Computed values

Formula & Symmetry & Method & Remark & Pugh's ratio B/G & Speed of longitudinal sound waves [km/s] & Transverse wave speed c$_{T}$ [km/s] & Mean sound speed [km/s] & Debye temperature (Θ$_{D}$) [K] & κ$_{min}$ [W m⁻¹ K⁻¹] \\
\hline
HfPdP & #189 & r2SCAN meta-GGA & metallic, and in good metals electrons carry most of the heat & 2.43 & 4.92 & 2.54 & 2.84 & 337 & 0.89 \\
Rb$_{4}$SnO$_{4}$ & #2 & r2SCAN meta-GGA & - & 2.68 & 3.44 & 1.72 & 1.93 & 203 & 0.48 \\
VFeCo$_{2}$ & #123 & r2SCAN meta-GGA & metallic, and in good metals electrons carry most of the heat & 2.06 & 6.18 & 3.36 & 3.74 & 497 & 1.4 \\
ZrAg$_{2}$Zn$_{3}$ & #123 & r2SCAN meta-GGA & metallic, and in good metals electrons carry most of the heat & 2.97 & 4.29 & 2.07 & 2.32 & 272 & 0.72 \\
NdCrS$_{3}$ & #62 & r2SCAN meta-GGA & - & 1.70 & 5.76 & 3.30 & 3.67 & 408 & 0.96 \\
V$_{4}$O$_{5}$F$_{7}$ & #1 & r²SCAN+U & - & 0.70 & 5.33 & 3.73 & 4.05 & 522 & 1.3 \\
Ti5TaRu4 & P4/mmm & r2SCAN meta-GGA & metallic, and in good metals electrons carry most of the heat & 2.01 & 6.17 & 3.38 & 3.76 & 454 & 1.2 \\
Sc$_{4}$RhAgGa$_{2}$ & #166 & r2SCAN meta-GGA & metallic, and in good metals electrons carry most of the heat & 2.82 & 4.98 & 2.44 & 2.75 & 309 & 0.78 \\
gamma-Na$_{2}$BeF$_{4}$ & - & r2SCAN meta-GGA & - & 1.90 & 5.36 & 2.98 & 3.32 & 429 & 1.2 \\
Sc$_{2}$AgS & #63 & r2SCAN meta-GGA & metallic, and in good metals electrons carry most of the heat & 2.70 & 5.33 & 2.65 & 2.98 & 331 & 0.82 \\
In$_{2}$Si$_{2}$O$_{7}$ & #227 & r2SCAN meta-GGA & - & 2.41 & 8.05 & 4.16 & 4.66 & 654 & 2.0 \\
Ag$_{2}$InGaTe$_{4}$ & #121 & r²SCAN+rVV10 & - & 3.19 & 3.35 & 1.58 & 1.77 & 167 & 0.36 \\